O vacancy with added 2 H near the interface of SiO2 on the polar faces of 4H-SiC, 0.9 Å inside the amorphous SiO$_2$ layer from interface 1, which it forms with the Si face ((0001)) of 4H-SiC; DFT-HSE06 (remark: one site in one model; the passivant doesn't stay bonded at the defect; this method missed its lab check); one third of the trace of the 29Si hyperfine tensor A, atom with the most spin, charge state +3: -473.9 MHz